Calculated properties

Within HSE06, the (011) facet of aluminum orthoniobate in P2/c (O-terminated, with Al beneath, from the bulk band edges) is found to have an electron affinity (EA) of 3.17 eV. The (100) facet of ditantalum pentoxide in C2/m (O-terminated, with TaO beneath, from the bulk band edges) was studied in r2SCAN, where its electron affinity (EA) equals 4.34 eV. Experiment gives Ta2O5 (phase not stated) an electron affinity of 3.3 eV. The (001) facet of InO14P4Sb in Pna21 (O-terminated, with O and O beneath, from the bulk band edges) was studied in HSE06, where its electron affinity (EA) equals 5.92 eV. The (001) surface of CuVO4 in Imma (ending in 2 O over V, from the bulk band edges) was studied in HSE06, where its electron affinity (EA) equals 6.94 eV. Within r2SCAN, the (101) facet of CdMgP4Si2 in I-4 (terminated by half a layer of P, with Mg beneath, from the bulk band edges) is found to have an electron affinity (EA) of 3.40 eV. Within r2SCAN, the (10-10) surface of LaCuO2 in P63/mmc (ending in CuO2 over 2 La, from the bulk band edges) is found to have an electron affinity (EA) of 2.13 eV. Within HSE06, the (010) facet of Mg2O4Pd in Cmmm (PdO2-terminated, with O beneath, from the bulk band edges) is found to have an electron affinity (EA) of 4.63 eV. The (100) facet of nickel(II) niobate in P42/mnm (terminated by 3 O, with NiNb2 beneath, from the bulk band edges) was studied in r2SCAN+U, where its electron affinity (EA) equals 5.50 eV. Within r2SCAN, the (311) surface of DyPtSb in F-43m (ending in Dy over Sb, from the bulk band edges) (remark: 4f levels left out) is found to have an electron affinity (EA) of 2.35 eV. The (110) facet of Al4As3Sb in P-43m (Al2As2-terminated, with Al2SbAs beneath, from the bulk band edges) was studied in HSE06, where its electron affinity (EA) equals 4.13 eV. The (100) facet of Ca2Mn3O8 in C2/m (Ca-terminated, with 4 O beneath, from the bulk band edges) was studied in HSE06, where its electron affinity (EA) equals 0.61 eV. The (010) facet of C9H11Cd2NO13 in P-1 (terminated by half a layer of H2O2, with H beneath, from the bulk band edges) was studied in HSE06, where its electron affinity (EA) equals 3.75 eV. The (10-10) facet of BaCoO2 in P3121 (CoO-terminated, with Ba beneath, from the bulk band edges) was studied in r2SCAN+U, where its electron affinity (EA) equals 1.51 eV. Within HSE06, the (10-10) surface of CrN2 in P63/mmc (ending in Cr over 4 N, from the bulk band edges) is found to have an electron affinity (EA) of 3.53 eV. The (10-11) facet of Cu3SeTaTe3 in R3m (terminated by half a layer of Cu, with Te beneath, from the bulk band edges) was studied in r2SCAN+rVV10, where its electron affinity (EA) equals 3.29 eV. The (100) facet of mullite-type Al8B4O18 (terminated by O (out of 3 O), with O (out of AlO5), half a layer of Al, O, AlO4 (out of AlO5), 2 O (out of 3 O) and B beneath, from the bulk band edges) was studied in r2SCAN, where its electron affinity (EA) equals 3.83 eV.